Calculated properties

| compound | symmetry | theory | result |
|---|---|---|---|
| AgRhYCa | P4mm | r²SCAN | mean net atomic charge of Ca from Bader analysis 1.31 e; mean net atomic charge of Y from Bader analysis 1.58 e; mean net atomic charge of Rh from Bader analysis -1.73 e; mean net atomic charge of Ag from Bader analysis -1.17 e |
| Y4CNS2 | P2/m | r²SCAN | mean net atomic charge of Y from Bader analysis 1.85 e; mean net atomic charge of C from Bader analysis -2.33 e; mean net atomic charge of N from Bader analysis -2.02 e; mean net atomic charge of S from Bader analysis -1.52 e |
| Ru₂MnV₃ | P4/mmm | r²SCAN | mean net atomic charge of V from Bader analysis 0.95 e; mean net atomic charge of Mn from Bader analysis -0.50 e; mean net atomic charge of Ru from Bader analysis -1.17 e |
| Co₂Nb₃Si | Fd3̄m | r²SCAN | mean net atomic charge of Nb from Bader analysis 0.64 e; mean net atomic charge of Co from Bader analysis -0.74 e; mean net atomic charge of Si from Bader analysis -0.43 e |
| Cs₅ClF₄ | C2/m | r2SCAN+rVV10 | mean net atomic charge of Cs from Bader analysis 0.88 e; mean net atomic charge of Cl from Bader analysis -0.84 e; mean net atomic charge of F from Bader analysis -0.89 e |
| Na₂HoMoO₈P | Ibca | r²SCAN | mean net atomic charge of Na from Bader analysis 0.91 e; mean net atomic charge of Ho from Bader analysis 2.28 e; mean net atomic charge of Mo from Bader analysis 2.71 e; mean net atomic charge of P from Bader analysis 3.88 e; mean net atomic charge of O from Bader analysis -1.34 e |
| Sr3Ag2Bi3 | Cmcm | r2SCAN+rVV10 | mean net atomic charge of Sr from Bader analysis 1.38 e; mean net atomic charge of Ag from Bader analysis -0.46 e; mean net atomic charge of Bi from Bader analysis -1.07 e |
| BaMg3Pt2 | C2/m | r²SCAN | mean net atomic charge of Ba from Bader analysis 1.25 e; mean net atomic charge of Mg from Bader analysis 1.45 e; mean net atomic charge of Pt from Bader analysis -2.80 e |
| YTiO3F | C2/m | r²SCAN | mean net atomic charge of Y from Bader analysis 2.31 e; mean net atomic charge of Ti from Bader analysis 2.34 e; mean net atomic charge of O from Bader analysis -1.27 e; mean net atomic charge of F from Bader analysis -0.84 e |
| Ba₆Te₃SeBr₂ | C2/m | r2SCAN+rVV10 | mean net atomic charge of Ba from Bader analysis 1.32 e; mean net atomic charge of Te from Bader analysis -1.50 e; mean net atomic charge of Se from Bader analysis -1.55 e; mean net atomic charge of Br from Bader analysis -0.93 e |
| Pd₃MgSr₂Ge₄ | P4̄m2 | r²SCAN | mean net atomic charge of Sr from Bader analysis 1.39 e; mean net atomic charge of Mg from Bader analysis 1.53 e; mean net atomic charge of Pd from Bader analysis -0.82 e; mean net atomic charge of Ge from Bader analysis -0.47 e |
| AuRhNb₂ | P4/mmm | r²SCAN | mean net atomic charge of Nb from Bader analysis 0.99 e; mean net atomic charge of Rh from Bader analysis -0.80 e; mean net atomic charge of Au from Bader analysis -1.18 e |
| PN₄H₈Cl | Pbcn | r2SCAN+rVV10 | mean net atomic charge of P from Bader analysis 3.68 e; mean net atomic charge of N from Bader analysis -1.66 e; mean net atomic charge of H from Bader analysis 0.47 e; mean net atomic charge of Cl from Bader analysis -0.77 e |
| RuY₇S₅ | Cmc2₁ | r²SCAN | mean net atomic charge of Y from Bader analysis 1.61 e; mean net atomic charge of Ru from Bader analysis -2.97 e; mean net atomic charge of S from Bader analysis -1.66 e |
| C₁₄H₁₃AgBF₄N₅ | P1̄ | r2SCAN+rVV10 | mean net atomic charge of Ag from Bader analysis 0.61 e; mean net atomic charge of B from Bader analysis 2.51 e; mean net atomic charge of C from Bader analysis 0.32 e; mean net atomic charge of N from Bader analysis -1.13 e; mean net atomic charge of H from Bader analysis 0.12 e; mean net atomic charge of F from Bader analysis -0.87 e |
| USr₂Rb₃O₆ | C2/m | r2SCAN+U | mean net atomic charge of Rb from Bader analysis 0.81 e; mean net atomic charge of Sr from Bader analysis 1.57 e; mean net atomic charge of U from Bader analysis 2.71 e; mean net atomic charge of O from Bader analysis -1.38 e |